Formula  System  Method  Bilayer binding energy [J/m²]
CuI (copper monoiodide)  ultrathin sheet, parallel-stacked bilayer, I on top of I  r²SCAN+D3(BJ)  0.182
BSb (boron antimonide)  ultrathin sheet, bilayer, 180° twist, Sb on top of Sb  LDA  0.201
HfS2  sheet, two layers, parallel, S over S  LDA  0.100
GaSe  sheet, two layers, turned 180°, Se over Ga  vdW-DF-cx  0.280
In2S3 (diindium trisulfide)  ultrathin sheet, two stacked monolayers, same orientation, sulfur above deeper-lying sulfur  PET-OMAD-S+D3(BJ) (machine-learned potential)  0.526
BeSiCS  sheet, two layers, turned 180°, S over C  PBE+D3(BJ)  0.277
PbI2 (plumbous iodide)  ultrathin sheet, parallel-stacked bilayer, I on top of I  revPBE+D3  0.112
WSSe  ultrathin sheet, parallel bilayer, S-on-W stacking  LDA  0.208
ZrS2 (zirconium disulphide)  ultrathin sheet, two stacked monolayers, same orientation, sulfur above deeper-lying sulfur  LDA  0.211
SnZnSe2  sheet, two layers, turned 180°, Se over Se  PBE+D3(BJ)  0.208
Bi2SeTe2  sheet, two layers, parallel, Te over Se  PET-OMAD-S+D3(BJ) (machine-learned potential)  0.675
MoSTe  ultrathin sheet, 2L, θ = 0°, S-over-hollow registry  MACE-MPA-0+D3(BJ) (machine-learned potential)  0.495